crystal; space group; case; theory; remark; result; experiment
tetragonal CSi7; P-4m2; uniaxial [110] strain of +3%; r2SCAN; -; "DOS within ~0.2 eV of EF 0.023 states/eV per atom; total energy per atom referenced to zero strain 7.596 meV per atom; uniaxial stress σ (positive in tension) 4.797 GPa"; -
tetragonal TeCl4 (tellurium tetrachloride); I4_1/amd; -; PBEsol+D3(BJ); -; electron effective mass m* 1.58 m0; -
Ti2ZnN; P63/mmc; +3.38% shear strain between [0001] and [11-20]; r2SCAN; -; "mean NN distance 2.237 Å; d_min(Zn–first shell) 2.756 Å; maximum distance from Zn to its first-shell neighbors 3.009 Å"; -
NbFe2Co8; C2/m; -; PBEsol; -; "DOS within ~0.4 eV of EF 1.171 states/eV per atom; electron spin polarization in an energy window around EF -28.95 %; maximum spin magnetic moment on a single atom 2.429 μ_B"; -
ScB3N4; Amm2; Ima2 order; B3PW91; doubtful: a label or description may not fit the structure that was computed; theoretical energy band gap 2.07 eV; -
tetragonal Fe-Rh-Pd compound Fe4RhPd3; P4/mmm; -; PBEsol; -; "DOS within ~0.2 eV of EF 0.909 states/eV per atom; electron spin polarization in an energy window around EF -22.73 %; maximum spin magnetic moment on a single atom 2.952 μ_B"; -
monoclinic C6H6N2OS2; P2_1; under an applied pressure of 0.5 GPa; r2SCAN+D3(BJ); -; lowest optical phonon frequency at Γ (imaginary shown as negative) 56.09 cm⁻¹; -
Ga4BAs3Sb2; Cm; -; MACE-MPA-0 (machine-learned potential); -; θD from elastic constants 274.4 K; -
cubic Cr-Mn-Cu compound CrMn2Cu; Fm-3m; -; PBEsol+DMFT; -; "maximum long-time d-shell magnetic moment in the paramagnetic phase 3.506 μ_B; maximum instantaneous local moment of a d shell 3.718 μ_B"; -
MgZnMo2O8; P2; +1.5% shear strain between [010] and [001]; PET-OMAD-S (machine-learned potential); -; "total energy per atom referenced to zero strain 0.392 meV per atom; shear stress 0.753 GPa"; -
tetragonal Sc-Zn-Al compound Sc2ZnAl; P4/mmm; -; MACE-MPA-0 (machine-learned potential); -; B0 69 GPa; -
cubic Ca6Bi2O (calcium bismuth oxide); Fm-3m; -; r2SCAN; -; ΔHf -1.17 eV atom⁻¹; -
tetragonal In4GaSb5 (indium gallium antimonide); I-4; -; r2SCAN; -; average volume per atom 33.9 Å^3/atom; -
L12 Cu3Pd; -; uniaxial [110] strain of -1.5%; r2SCAN; -; theoretical energy band gap 0.00 eV; unstrained Cu3Pd (Fm-3m): band gap 0 eV (a metal, no gap)
monoclinic nickel tungstate; -; -; HLE17; -; total magnetic moment per atom 0.33 μ_B/atom; -
CaAs; P-62m; -1% uniaxial strain along [0001]; vdW-DF-C09; -; DOS within ~0.4 eV of EF 0.111 states/eV per atom; -
orthorhombic As5In6P; C222; +3% (100) biaxial strain, out-of-plane dimension fixed; r2SCAN; -; "total energy per atom referenced to zero strain 18.85 meV per atom; average in-plane stress (σxx + σyy)/2 (tensile > 0) 3.382 GPa"; -
tetragonal La-Au-Al-Sn compound La2Au3AlSn4; P-4m2; -; mTASK; -; "reflectivity at 589 nm 56.08 %; n(589 nm) 3.305; optical extinction coefficient at a wavelength of 589 nm 3.401; n(193 nm) 1.178; optical extinction coefficient at a wavelength of 193 nm 1.927"; -
tetragonal Mo-V-Co compound Mo4VCo5; P4/mmm; -; MACE-MPA-0 (machine-learned potential); -; "Voigt–Reuss–Hill shear modulus 81.73 GPa; Young's modulus (Voigt–Reuss–Hill average) 219.3 GPa; elastic stiffness constant C11 362.6 GPa; elastic stiffness constant C12 125.2 GPa; elastic stiffness constant C13 182.1 GPa; elastic stiffness constant C33 387.6 GPa"; -
orthorhombic IF5 (iodine pentafluoride); Cmc2_1; -; evGW0@PBEsol; -; theoretical energy band gap 9.30 eV; -
cubic Ni-Pb compound Ni7Pb; Fm-3m; -; PET-OMat-S (machine-learned potential); without LO-TO splitting; highest phonon wavenumber at q = 0 (without LO–TO splitting) 290 cm⁻¹; -
CoNiSi2; P21; +2.4% biaxial strain in the (010) plane; PET-OMat-S (machine-learned potential); -; average volume per atom 11.4 Å^3/atom; -
hexagonal KIrS2 (potassium iridium sulfide); P6_3/mmc; -; PET-OMat-S (machine-learned potential); -; ΔHf -0.70 eV atom⁻¹; -
monoclinic NiVO4 (nickel vanadium oxide); P2/c; -; PBEsol; -; average volume per atom 9.1 Å^3/atom; -
orthorhombic Zr-Ti-Pd compound ZrTi2Pd5; Imm2; -; r2SCAN; -; ΔHf -0.67 eV atom⁻¹; -
tetragonal Pd-Ni-In compound Pd2NiIn; P4/mmm; lattice parameters set to Pd2AuIn values; r2SCAN; -; "VRH Poisson's ratio 0.313; speed of sound (longitudinal, polycrystalline) 3.528 km/s; polycrystalline shear wave velocity 1.842 km/s; θD from elastic constants 240.4 K"; -
orthorhombic PuRuB4 (plutonium ruthenium boride); Cmmm; uniaxial [010] strain of +1%; HSE06; not the ground state; theoretical energy band gap 0.00 eV; -
orthorhombic CS2 (carbon disulfide); Pbcn; under an applied pressure of 6 GPa; rVV10; -; electron effective mass m* 0.76 m0; -
tetragonal Fe-Mn-Ni compound Fe3MnNi12; P4/mmm; -; optB88-vdW; -; "DOS within ~0.4 eV of EF 0.895 states/eV per atom; electron spin polarization in an energy window around EF -41.98 %; maximum spin magnetic moment on a single atom 3.278 μ_B"; -
rhombohedral BiFeO6SrZr; R3; -; HSE06; not the ground state; B0 123 GPa; -
TaOF2; P4/mmm; -; MACE-MPA-0 (machine-learned potential); -; "Voigt–Reuss–Hill shear modulus 31.57 GPa; Young's modulus (Voigt–Reuss–Hill average) 86.68 GPa; elastic stiffness constant C11 219.8 GPa; elastic stiffness constant C12 8.64 GPa; elastic stiffness constant C13 53.17 GPa; elastic stiffness constant C33 426.9 GPa"; -
orthorhombic Mn-Ga-Tl compound Mn4GaTl; Cmmm; -; SevenNet-l3i5 (machine-learned potential); doubtful: it relaxed to a cell whose proportions differ from the given one's by over 8%; "Voigt–Reuss–Hill shear modulus 39.98 GPa; Young's modulus (Voigt–Reuss–Hill average) 107.0 GPa; VRH Poisson's ratio 0.338; speed of sound (longitudinal, polycrystalline) 4.093 km/s; polycrystalline shear wave velocity 2.025 km/s; θD from elastic constants 280.6 K"; -